Crystal; Symmetry; Theory; Remark; Result
Ag1 Co1 Fe1 Pb1; F-43m; DFT-PBE; doubtful; "density of states within about 0.2 eV of the Fermi level 0.632 states/eV per atom; spin polarisation near the Fermi level -46.58 %"
Cu1 Fe1 Pt2; P4/mmm; DFT-PBEsol; "not the ground state; doubtful"; density of states within about 0.2 eV of the Fermi level 0.758 states/eV per atom